1. gaseous Mn(EtCp)2, name: bis(ethylcyclopentadienyl)manganese: ωB97M-V//ωB97X-D3(BJ) contribution of manganese 3d atomic orbitals to the molecular orbital holding the excess electron in the relaxed anion 78 %, contribution of carbon 2p atomic orbitals to the molecular orbital holding the excess electron in the relaxed anion 20 %, root-mean-square (RMS) radius of the orbital occupied by the extra electron in the geometry-optimized anion 1.4 Å
2. gaseous MnBr(CO)4, name: bromotetracarbonylmanganese: ωB97M-V//ωB97X-D3(BJ) contribution of manganese 3d atomic orbitals to the molecular orbital holding the excess electron in the relaxed anion 55 %, contribution of carbon 2p atomic orbitals to the molecular orbital holding the excess electron in the relaxed anion 19 %, contribution of oxygen 2p atomic orbitals to the molecular orbital holding the excess electron in the relaxed anion 9 %, contribution of bromine 4p atomic orbitals to the molecular orbital holding the excess electron in the relaxed anion 7 %, contribution of carbon 2s atomic orbitals to the molecular orbital holding the excess electron in the relaxed anion 6 %, root-mean-square (RMS) radius of the orbital occupied by the extra electron in the geometry-optimized anion 1.7 Å